Simulation summary

At the RPBE+D3 level, the (111) surface plane of fcc Al (9.2 Å thick layer) shows a density of electronic states g(E) within roughly 0.2 eV on either side of the Fermi level of 0.456 states/eV per atom.

According to DFT-LDA, a sheet of HfSnS2Se2 in C2/m (2 layers) has a density of electronic states g(E) within roughly 0.2 eV on either side of the Fermi level of 0.176 states/eV per atom.

According to r2SCAN meta-GGA, a (10-10) film of PdTe2 (about 11 Å thick) (remark: doubtful) has a density of electronic states g(E) within roughly 0.2 eV on either side of the Fermi level of 0.290 states/eV per atom.

At the DFT-LDA level, a 2D slab of HfTe2 in P-3m1 (3-layer stack) shows a density of electronic states g(E) within roughly 0.2 eV on either side of the Fermi level of 0.291 states/eV per atom.

At the BLYP level, the (101) surface plane of PtSi4 in P4/nbm (3.6 Å thick layer) (remark: doubtful) shows a density of electronic states g(E) within roughly 0.2 eV on either side of the Fermi level of 0.254 states/eV per atom.

At the DFT (PBE) level, the (10-10) surface plane of Ni3Sn-type Mg0.75Cd0.25 (10.9 Å thick layer) shows a density of electronic states g(E) within roughly 0.2 eV on either side of the Fermi level of 0.347 states/eV per atom.

When Pd3Fe (Pm-3m) is measured, the ordered moment is 2.73 μB (Cu3Au type, for Fe, 300 K, neutron diffraction and magnetization). According to LDA (VWN), L12 Pd3Fe has a density of electronic states g(E) within roughly 0.2 eV on either side of the Fermi level of 1.035 states/eV per atom, an average v_F of 2.740 10⁵ m/s, a DOS spin polarization near E_F of -48.71 % and a largest local spin magnetic moment μ_spin of 3.276 μB.

According to DFT (PBEsol), the (110) surface plane of VTaC2 in P4/mmm (10.8 Å thick layer) has a density of electronic states g(E) within roughly 0.2 eV on either side of the Fermi level of 0.528 states/eV per atom.

According to rVV10, LiBi2 in Cmcm has a density of electronic states g(E) within roughly 0.2 eV on either side of the Fermi level of 0.417 states/eV per atom.

At the DFT (PBEsol) level, the (001) surface plane of B20 PtAl in P2_13 (9.7 Å thick layer) shows a density of electronic states g(E) within roughly 0.2 eV on either side of the Fermi level of 0.295 states/eV per atom.

According to DFT (PBE), the (100) surface plane of Bi2Pt in I4/mmm (5.1 Å thick layer) has a density of electronic states g(E) within roughly 0.2 eV on either side of the Fermi level of 0.554 states/eV per atom.

According to DFT (PBE), the (11-20) surface of AlB2 in P6/mmm (6.0 Å film) has a density of electronic states g(E) within roughly 0.2 eV on either side of the Fermi level of 0.235 states/eV per atom.